DFT results

formula, space group, system, functional, remark, result
triclinic HfW3C4, "P-1, #2", "point defect Zr(W) (site 2 of 2), substituted fraction x = 1/12", HSE06 hybrid DFT, doubtful: it includes the strain energy of another functional's geometry, substitution energy -3.23 eV
(1 1 0) tetragonal HfTe4 surface, "P4/mcc, #124", 18.4 Å thick, DFT (PBEsol), -, density of states within about 0.2 eV of the Fermi level 0.252 states/eV per atom
hexagonal MgPt2Ga, "P63/mmc, #194", -, r2SCAN meta-GGA, -, volume 16.6 Å³/atom
triclinic ordered Ge4RuAs0.5P3.5, "P1, #1", distant dopant pair, HISS, -, calculated widest gap near the Fermi level 2.338 eV; calculated gap between filled and empty levels 2.338 eV
tetragonal Ti5Fe4Rh, "P4/mmm, #123", -, r2SCAN meta-GGA, doubtful, density of states within about 0.2 eV of the Fermi level 0.570 states/eV per atom; spin polarisation near the Fermi level 4.72 %; shear modulus (Hill average) 70.23 GPa; Young's modulus (Hill average) 153.0 GPa; elastic constant C11 182.9 GPa; elastic constant C12 2.78 GPa
MgHg4Te5, R3m, "(010) surface, 6.9 Å film", DFT (PBEsol), doubtful: the cell's symmetry or starting geometry may have kept it from a lower structure, ionization energy 5.01 eV
monoclinic yttrium disulfide (YS2), "P21/c, #14", "(0 0 1) surface plane, 15.4 Å thick", r2SCAN meta-GGA, -, surface energy 0.79 J/m2
tetragonal CeNi9Si2, "I41/amd, #141", "neutral point defect Si(Ni) (10-fold site), cell size N_atoms = 24", r2SCAN+rVV10, "doubtful: the average over energy may be far from the value at the Fermi level itself, and can even change the other way", density of states within about 0.4 eV of the Fermi level 1.036 states/eV per atom